## V_O near the a-HfO2/a-Al2O3 interface, 5.2 Å deep in the a-HfO2 layer measured from interface 2, bonded to 4 Hf
HSE results
remark: one site in one model; the glass itself may hold the carrier; this method missed its lab check; includes rebonding
vertical transition level relative to the a-HfO2 valence band maximum, q = 0 → -1: 5.70 eV
relaxation energy after the vertical transition from charge 0 to -1: 0.82 eV
vertical transition level relative to the a-HfO2 valence band maximum, q = -1 → 0: 3.92 eV
relaxation energy after the vertical transition from charge -1 to 0: 0.96 eV
mass-weighted displacement ΔQ between charge states 0 and -1: 6.2 amu^½ Å

## interstitial H near the interface of amorphous HfO2 on amorphous SiO2, 2.3 Å into the amorphous SiO2 from interface 2, bonded to 1 O at charge +1, bonded to 1 Si at charge -1
HSE results
remark: one site in one model; a metastable level; includes a wider rearrangement of the stack; the H stays a proton, with its electrons on the stack's own atoms; not converged with the cell's size; this method missed its lab check; includes rebonding
vertical transition level relative to the a-HfO2 valence band maximum, q = 0 → -1: 5.11 eV
relaxation energy after the vertical transition from charge 0 to -1: 2.75 eV
mass-weighted displacement ΔQ between charge states 0 and -1: 15.1 amu^½ Å